Simulation summary

defect complex V_O + 2 H near the heterointerface of an amorphous Al2O3 film on amorphous SiO2, within non-crystalline SiO2, 1.7 Å from interface no. 1
functional: HSE06 hybrid DFT
remark: one site in one model; this method missed its lab check
transition level above valence band of amorphous Al2O3 (+2/0): 3.73 eV